Computed values

[r2SCAN+rVV10] bare monoclinic HfO2(-111), S atom (in ClOS; bonded to O and Cl, and to O of the surface) of reacted SOCl2 (split into ClOS (on Hf and O) and Cl (on Hf)), coverage 0.76 per nm² (remark: other products may be lower): d_S-O = 1.46 Å, d_S-Cl = 2.40 Å, S–O bond length to the surface = 1.53 Å, height h above the top non-H atom of the adsorbate-free slab = 1.4 Å